According to HSE06, F on O's site next to N on O's site in monoclinic ZrO2 (P21/c) (charge +1, spin 1/2, on the O site with 3 Zr at a mean 2.09 Å and the O site with 3 Zr at a mean 2.09 Å, about C1 symmetry, nucleus: Zr with 6 O at 2.06 to 2.30 Å and 1 N at 2.15 Å, 2.15 Å from the atom with the most spin) (remark: this charge is never the stable one) has a quadrupole coupling eQVzz/h of ⁹¹Zr of -22.7 MHz, a field-gradient asymmetry η of 0.39, a net spin on the atom (in its Voronoi cell) of 0.006 electrons, a net s spin on the atom (in its PAW sphere) of -0.002 electrons, a net d spin on the atom (in its PAW sphere) of -0.001 electrons and a net f spin on the atom (in its PAW sphere) of 0.001 electrons.

According to harmonic transition-state theory on r2SCAN+rVV10//rev-vdW-DF2, the reaction AlCl3* → AlCl2* + Cl* on Al/Sc-terminated Al3Sc(111) precovered with 3.0 (Cp) per nm² (2.03 nm² cell) (remark: the same calculation in rev-vdW-DF2 missed its lab check on clean surfaces' barriers; the saddle has no imaginary mode on a rigid slab; the surface itself rearranges; may include a further rebuilding of the surface; may be too fast, as any rise to the separated fragments isn't counted) has a log10 of the reaction probability per collision from the gas (300 °C, if the layer doesn't block it) of 0.0.

According to RPBE on rescaled r2SCAN geometries, N trapped at a vacancy of C in TiC (Fm-3m) (N next to 6 Ti, including the vacancy's formation, N taken from N2 gas, removed C referred to the pure element) (remark: not checked against measurements) has a solution energy (without zero-point energy) of -1.64 eV and a solution energy (with zero-point energy from r2SCAN) of -1.62 eV.

At the PBE0-D3(BJ) on r2SCAN+rVV10 geometries level, the reaction Si-N + H2 → Si-H + H-N of one molecule with one Si-N bond in Si4O5N2 (amorphous) (a single 1.73 Å bond taken as typical, Si under attack has 2 Si–O and 2 Si–N bonds, leaving N bridges 3 Si with angles of 131° and 131° to the attacked bond) (remark: a learned potential made the glass; the attacked bond doesn't fully break; a higher saddle may lie on the way) shows a computed gap of the cell at Γ (at the transition state) of 5.68 eV.